{"compound": "reaction Rh(Me-amd)(CO)2* → Rh(Me-amd)(CO)* + CO* on Rh(111) precovered with 7.6 CO per nm²", "system": "1.57 nm² cell, Me-amd: N,N'-dimethylacetamidinate", "method": "r2SCAN+rVV10//rev-vdW-DF2", "remark": "the same calculation in rev-vdW-DF2 missed its lab check on clean surfaces' barriers; the slab's lower magnetic state isn't used", "reaction barrier measured from the adsorbed reactant [eV]": 0.22, "TS energy shift, covered minus clean surface, gas-referenced [eV]": 0.65}
{"compound": "clean Mo(110) surface", "system": "C atom (bonded to H and 2 C, and to 3 Mo of the surface; one of 2 alike) of intact adsorbed Mo(C6H6)2, surface concentration Γ = 0.89 nm⁻²", "method": "r2SCAN+rVV10", "remark": "partly dissociated, with a bond stretched by over 18%", "d(C–H) [Å]": 1.11, "C-C bond length (min) [Å]": 1.48, "upper end of the C–C bond-length range [Å]": 1.52, "distance from C to the nearest surface Mo atom [Å]": 2.46, "longest C–Mo bond length to the surface [Å]": 2.52, "height above the topmost non-hydrogen atom of the adsorbate-free surface [Å]": 1.9}
{"compound": "decomposition of adsorbed Co(PF3)3 to adsorbed Co(PF3)2 and adsorbed PF3 on Co/Si-terminated CoSi2(110)", "method": "RPBE//rev-vdW-DF2", "reaction barrier measured from the adsorbed reactant [eV]": 0.87}
{"compound": "amorphous In-Ga-Zn oxide (In:Ga:Zn = 1:2:1)", "system": "O atom (bonded to 1 In, 2 Ga and 1 Zn at 1.93 to 2.30 Å), defect-free, quenched sample 7", "method": "LAK on r2SCAN geometries", "remark": "such values missed their lab check; a learned potential made the glass", "oxygen-17 quadrupolar coupling C_Q [MHz]": 0.99}
{"compound": "monoclinic hafnium oxide", "space_group": "No. 14", "system": "Ca–Sn defect pair (Ca_Hf–Sn_Hf), charge -1, spin 1/2, about C1 symmetry, nucleus: Hf with 7 O at 2.03 to 2.28 Å, 3.84 Å from the atom with the most spin", "method": "r2SCAN on HSE06 geometries", "remark": "this charge is never the stable one; the isotropic part lacks core polarization", "isotropic component of the ¹⁷⁷Hf hyperfine tensor [MHz]": -5.70, "¹⁷⁷Hf anisotropic hyperfine parameter b (A∥ = a + 2b) [MHz]": 1.78}
{"compound": "dimer-reconstructed (100) face of Si0.5Ge0.5 with OH bound to each dimer's silicon atom and H to its germanium partner, alternating sides along the row", "system": "etch step (*Ge)2(*GeH)Si(OH) + H2O(g) → (*Ge)(*GeH)Si(OH)2 + *GeH (H2O breaking the Si-Ge back bond), Si center, neighbors before reaction O (1.66 Å), Ge (2.38 Å), Ge (2.39 Å) and Ge (2.46 Å), scission of the 2.39 Å bond, 1.22 nm² cell", "method": "HSE06-D3(BJ)//r2SCAN+rVV10", "remark": "r2SCAN+rVV10 missed its lab check on barriers; one random arrangement of the alloy", "energy barrier from the adsorbed reactants to the transition state [eV]": 1.54, "transition-state energy minus the sum of the isolated reactant energies [eV]": 0.92, "backward barrier [eV]": 1.21}
{"compound": "carbon (C)", "space_group": "No. 227", "system": "Mg–N defect pair (Mg_C–N_C), charge 0, spin 1/2, about Cs symmetry, nucleus: N with 3 C at 1.48 Å and 1 Mg at 1.80 Å, part of the defect, 3.04 Å from the atom with the most spin", "method": "HSE06", "isotropic part of the nitrogen-14 hyperfine tensor [MHz]": -1.56, "dipolar hyperfine coupling T of ¹⁴N (A∥ = A_iso + 2T) [MHz]": 0.16, "¹⁴N nuclear quadrupole coupling constant [MHz]": -7.11, "quadrupole asymmetry parameter": 0.01, "integrated spin magnetization in the atom's Voronoi volume [electrons]": 0.000}
{"compound": "fluorinated rutile SnO2(110) (9.3 F/nm²)", "system": "ligand transfer F* + Hhfac → hfac* + HF, which hands hfac to a top Sn atom (originally bonded to 5 O and 1 F), surface area of 1.29 nm² per cell", "method": "RPBE//r2SCAN+rVV10", "remark": "r2SCAN+rVV10 missed its lab check on barriers; a lower path may exist; its electronic state is in doubt; sensitive to the slab's thickness", "highest overall barrier between any state and a later state, with the desorption step counted [eV]": 1.85}
{"compound": "Ir(acac)3* → Ir(acac)2* + acac* on CO-modified Ir(111) (CO coverage 3.7 nm⁻²)", "system": "1.61 nm² cell, acac: acetylacetonate", "method": "optB88-vdW//rev-vdW-DF2", "remark": "the same calculation in rev-vdW-DF2 missed its lab check on clean surfaces' barriers; DFT didn't follow the whole path", "reaction barrier measured from the adsorbed reactant [eV]": 1.26}
{"compound": "vapor-phase N2H4 addition to RuOF4 producing Ru(NH2NH)(OH)F4", "method": "transition-state theory with Eckart tunneling on ωB97M-V//ωB97X-D3(BJ)", "remark": "not checked against measurements; needs a change of spin, so may be far slower; another path, which needs no crossing of spins, may set the rate; overstated, as the saddle lies below the reactants; may be far slower at low pressure", "decadic logarithm of the infinite-pressure rate coefficient in cm³ s⁻¹ molecule⁻¹ for the triplet route at 100 °C": -12.2, "decadic logarithm of the infinite-pressure rate coefficient in cm³ s⁻¹ molecule⁻¹ for the triplet route at 200 °C": -12.2, "decadic logarithm of the infinite-pressure rate coefficient in cm³ s⁻¹ molecule⁻¹ for the triplet route at 300 °C": -12.2, "decadic logarithm of the infinite-pressure rate coefficient in cm³ s⁻¹ molecule⁻¹ for the triplet route at 400 °C": -12.1}
{"compound": "fluorinated Y2O3(111) surface of the bixbyite phase at a F coverage of 3.1 nm⁻²", "system": "reaction Y* + TMEDA(g) → Y(TMEDA)* (TMEDA = tetramethylethylenediamine) at a top Y atom (originally bonded to 3 O and 3 F), surface area of 1.94 nm² per cell", "method": "r2SCAN+rVV10", "remark": "not checked against measurements", "reaction energy of the ligand's uptake [eV]": -1.14}
{"compound": "(-111) surface of monoclinic ZrO2, hydroxylated with 4.5 bridging OH per nm²", "system": "reaction O-Zr(OMe)3* + H2O → O-Zr(OH)(OMe)2* + MeOH (co-reactant's ligand exchange; following O-H* + Zr(OMe)4 → O-Zr(OMe)3* + MeOH; the grafted Zr is bonded to two O of the surface), in-plane supercell area of 1.33 nm²", "method": "r2SCAN+rVV10", "saddle-point distance R(H···O) of the bond formed in the reaction [Å]": 1.22, "saddle-point distance R(Zr···O) of the bond formed in the reaction [Å]": 2.25, "TS bond length of the scissile O-H bond [Å]": 1.19, "TS bond length of the scissile Zr-O bond [Å]": 2.18, "lower bound for the imaginary frequency ν‡ at the saddle point [cm⁻¹]": 670}
{"compound": "diamond-cubic germanium", "system": "Al–N defect pair (Al_Ge–N_Ge), at the measured lattice, charge 0, C3v symmetry, local vibrational mode: the 4th highest of 4", "method": "r²SCAN", "mode kinetic energy fraction on the defect Al": 0.51, "mode kinetic energy fraction on the defect N": 0.09, "largest single-atom fractional contribution to the mode kinetic energy among the 3 Ge neighbors 2.52 Å away from the Al of the defect": 0.06, "fraction of the mode's kinetic energy on a Ge atom 2.52 Å from the defect's Al atom (2nd largest fraction among 3 such atoms)": 0.06, "mode KE fraction on one Ge at 2.52 Å from defect Al (3rd highest of 3 values)": 0.06, "largest single-atom fractional contribution to the mode kinetic energy among the 3 Ge neighbors 2.13 Å away from the N of the defect": 0.04}
{"compound": "OH-covered bixbyite In2O3(111), bridging OH site density 3.4 per nm²", "system": "reaction O-H* + InBr3 → O-InBr2* + HBr (first ligand exchange), A = 1.78 nm² per surface cell", "method": "r2SCAN+rVV10", "remark": "not checked against measurements", "adsorption energy of the reactant before it reacts (negative values mean binding) [eV]": -2.66, "energy change on going from the separated reactants to the separated products [eV]": -0.30, "best-site reaction energy including product desorption, from separated reactants to separated products (best of the sites found) [eV]": -0.55, "energy of reaction from isolated reactants to adsorbed products, before any product desorbs [eV]": -0.71, "E_des of the gaseous product [eV]": 0.41}
{"compound": "amorphous indium-gallium oxide (1:1 In:Ga)", "system": "nearest metal to an H on metal at interstitial H (charge -1)", "method": "LAK ΔSCF on r2SCAN geometries", "remark": "not checked against measurements; a learned potential made the glass; some sites include a lasting rearrangement of the glass; most sites probably have a lower form", "1σ of the Ga 2p CLS (N = 20 sites with Ga as that atom) [eV]": 0.21, "1σ of the In 3d CLS (N = 12 sites with In as that atom) [eV]": 0.34}
{"compound": "zircon (ZrSiO4)", "system": "Si-site W (W_Si)", "method": "r²SCAN", "remark": "the spin is unsure", "μ_W in the PAW sphere at defect charge state q = +1 [Bohr magnetons]": 0.73, "μ_W in the PAW sphere at defect charge state q = 0 [Bohr magnetons]": 1.47, "μ_W in the PAW sphere at defect charge state q = -1 [Bohr magnetons]": 2.17, "μ_W in the PAW sphere at defect charge state q = -3 [Bohr magnetons]": 0.86}
{"compound": "reaction Al(CH3)2Cl* → Al(CH3)Cl* + CH3* on the Al/Co termination of CoAl(110) precovered by Cl at 6.6 per nm²", "system": "in-plane cell area 0.91 nm²", "method": "harmonic transition-state theory on rev-vdW-DF2", "remark": "this method missed its lab check on clean surfaces' barriers; the program warned about an electronic state; the layer rearranges into a higher form than its reference, and a lower one may exist; any barrier to entering the layer is left out; may be too fast, as any rise to the separated fragments isn't counted", "log10 of the reactive sticking coefficient at 300 °C, neglecting site blocking by the layer": -6.8}
{"compound": "GaN with dual cation substitution by Mg (8.33%) and Hf (8.33%) in the layered-hexagonal (h-BN-type) phase, layers held planar", "system": "film constrained in plane to the (0001) net of the wurtzite phase, equibiaxial strain 0%, alloy modeled by one Ga40Mg4Hf4N48 SQS", "method": "HSE06 on r2SCAN+rVV10 geometries", "remark": "not checked against measurements", "anion-aligned VBM shift from the wurtzite film [eV]": 0.49, "bottom of the conduction band relative to that in the wurtzite film after aligning at the anion sites [eV]": 0.23}
{"compound": "F-covered Si(100)-p(2×1) with all dimers doubly occupied (one F per dimer Si)", "system": "surface F atom (bonded to Si, and to Zr of the adsorbate; 0.3 Å above the adsorbate-free surface's top heavy atom) beside intact adsorbed ZrCp(NMe2)3, surface concentration Γ = 0.85 nm⁻²", "method": "HSE06 ΔSCF on r2SCAN+rVV10 geometries", "remark": "its lab check passed, but had no case like this; at best metastable, as a reacted form is lower", "EB(F 1s) (adsorbate-free surface E_vac = 0, calibrated to one experimental line) [eV]": 690.77}
{"compound": "4H-silicon carbide", "system": "C–C defect pair (C_Si–C_Si), lowest formation energy configuration for each q", "method": "HSE06", "remark": "not checked against measurements", "lowest principal value of the force dipole tensor at defect charge q = +2, Fermi level at the top of the valence band (positive when it dilates the crystal) [eV]": -34.0, "second-largest principal value of the elastic dipole tensor Pij at q = +2 with the Fermi level at the valence band edge (positive sign for expansion) [eV]": -24.4, "largest principal elastic dipole component, q = +2, Fermi level referenced to and set at the VBM (positive sign for lattice dilation) [eV]": -7.5}
{"compound": "ZnTe (space group F-43m) doped with Cl to 1.1×10²¹ cm⁻³ (6.25% substitution of Te)", "system": "neutral dopant repeated periodically, cell clamped at the dopant-free r2SCAN+rVV10 lattice, SO coupling ignored", "method": "TASK on r2SCAN geometries", "remark": "not checked against measurements", "calculated undoped band-gap energy Eg0 [eV]": 2.618}
{"compound": "O vacancy with added OH near the interface of nitrided SiO2 on the polar faces of 4H-SiC", "system": "0.9 Å into the amorphous SiO2 from interface 1, the Si face, (0001), of 4H-SiC against nitrided SiO2", "method": "HSE06", "remark": "one site in one model", "spin-only total magnetic moment of the supercell, charge state 0 [Bohr magnetons]": 1, "largest atomic Hirshfeld spin population, on Si, charge state 0 [Bohr magnetons]": 0.17}
{"compound": "wurtzite ZnO", "space_group": "P63mc", "system": "Li on Zn's site next to S on O's site, in its lowest form at each charge", "method": "HSE06", "remark": "its two charges lie on unlike sites or axes; not checked against measurements", "(-/+) thermodynamic transition level above the valence band edge [eV]": 0.97, "linear pressure coefficient of ε(+1/-1) − E_VBM [meV/GPa]": -11, "pressure coefficient of the energy separation from the (+1/-1) level up to the CBM [meV/GPa]": 28}
{"compound": "gaseous MnCp(CO)(NCMe)⁻", "system": "quartet, rearranged, anion of: (acetonitrile)(carbonyl)(cyclopentadienyl)manganese", "method": "B2GP-PLYP-D3(BJ)//ωB97X-D3(BJ)", "remark": "a ground state's spin is unsure", "electronic energy of the doublet relative to the quartet [eV]": -0.07}